First-principles data

Formula; Symmetry; Case; Method; Result; experimental value
Li5MgSbTe2; P3m1; -; r2SCAN+rVV10; "density 3.45 g/cm³; energy above competing phases 13 meV/atom; cohesive energy 2.97 eV/atom"; -
orthorhombic Y6Ni2Ag; Immm, No. 71; -; r2SCAN meta-GGA; "density 5.62 g/cm³; energy above competing phases 13 meV/atom; cohesive energy 4.34 eV/atom; states at Fermi level 1.06 per eV per atom"; -
monoclinic YIn4N5; P2_1, No. 4; -; r2SCAN meta-GGA; "density 6.39 g/cm³; energy above competing phases 53 meV/atom; cohesive energy 4.18 eV/atom"; -
orthorhombic Ce2Co3P2N2; Cmcm, No. 63; -; r2SCAN+rVV10; "density 6.88 g/cm³; energy above competing phases 138 meV/atom; cohesive energy 5.52 eV/atom; states at Fermi level 0.46 per eV per atom"; -
hexagonal TiWC2; P6_3/mmc, No. 194; -; r2SCAN meta-GGA; "density 10.50 g/cm³; energy above competing phases 9 meV/atom; cohesive energy 7.57 eV/atom; states at Fermi level 0.09 per eV per atom"; -
trigonal Pt2Ga2Te5; P3m1, No. 156; -; r2SCAN+rVV10; "density 8.01 g/cm³; energy above competing phases 84 meV/atom; cohesive energy 3.80 eV/atom; states at Fermi level 0.22 per eV per atom"; -
triclinic Cu3ZrO4; P-1, No. 2; -; r2SCAN meta-GGA; "density 6.21 g/cm³; energy above competing phases 70 meV/atom; cohesive energy 5.31 eV/atom; states at Fermi level 0.11 per eV per atom"; -
hexagonal CuFeSc2O5; P-6m2, No. 187; -; r2SCAN+U+rVV10; "density 4.47 g/cm³; energy above competing phases 29 meV/atom"; -
orthorhombic AlHf3N5; Pnma, No. 62; -; r2SCAN meta-GGA; "density 9.39 g/cm³; energy above competing phases 39 meV/atom; cohesive energy 6.96 eV/atom"; -
CaTi2O4-type MgAl2O4; -; -; r2SCAN meta-GGA; "density 3.96 g/cm³; energy above competing phases 97 meV/atom; cohesive energy 6.05 eV/atom"; "MgAl2O4 (Fd-3m): cohesive energy = 6.101 eV per atom; MgAl2O4 (spinel): density = 3.6 g/cm³ (polycrystal, true density of electrofused product, pores excluded)"
tetragonal Sr3CoTaO7; I4mm, No. 107; -; r2SCAN+U; "density 6.27 g/cm³; energy above competing phases 40 meV/atom"; -
monoclinic CuCo2FeO5; P2_1, No. 4; -; r2SCAN+U; "density 5.53 g/cm³; energy above competing phases 79 meV/atom"; -
monoclinic Tl3ScO3; C2/m, No. 12; -; r2SCAN meta-GGA; "density 7.82 g/cm³; cohesive energy 4.38 eV/atom"; -
trigonal Ta3Fe3BiSb2; P3m1, No. 156; -; GGA-PBEsol; "density 12.37 g/cm³; energy above competing phases 74 meV/atom"; -
rhombohedral YHf3N3; R-3m, No. 166; -; r2SCAN meta-GGA; density 11.27 g/cm³; -
monoclinic Rb3K(BF4)4; P2_1/m, No. 11; -; r2SCAN meta-GGA; "density 3.02 g/cm³; energy above competing phases 1 meV/atom; cohesive energy 5.00 eV/atom"; -
hexagonal ZnMoN2; P6_3/mmc, No. 194; -; r2SCAN meta-GGA; "density 8.05 g/cm³; energy above competing phases 22 meV/atom; cohesive energy 4.59 eV/atom"; -
CrMn4C3; Cmcm; -; GGA-PBEsol; "density 7.42 g/cm³; energy above competing phases 115 meV/atom; states at Fermi level 0.95 per eV per atom"; -
trigonal Mn2Ni3Ga; P-3m1, No. 164; -; r2SCAN meta-GGA; "density 8.09 g/cm³; energy above competing phases 21 meV/atom; cohesive energy 4.21 eV/atom; states at Fermi level 0.74 per eV per atom"; -
trigonal Ga3S4; P3m1, No. 156; spin-unpolarized; r2SCAN+rVV10; "density 3.88 g/cm³; cohesive energy 3.81 eV/atom"; -
La2NbAg; Fm-3m; no spin; r2SCAN meta-GGA; "density 7.60 g/cm³; cohesive energy 3.95 eV/atom; states at Fermi level 1.26 per eV per atom"; -
BaGa2TiO6; R-3m; -; r2SCAN meta-GGA; "density 5.87 g/cm³; energy above competing phases 38 meV/atom; cohesive energy 5.65 eV/atom"; -
hexagonal ZrVGe; P-62m, No. 189; -; r2SCAN meta-GGA; "density 6.86 g/cm³; energy above competing phases 69 meV/atom; cohesive energy 5.43 eV/atom; states at Fermi level 0.54 per eV per atom"; -
monoclinic GeSiN2S; Cc, No. 9; -; r2SCAN+rVV10; "density 3.65 g/cm³; energy above competing phases 121 meV/atom; cohesive energy 4.99 eV/atom"; -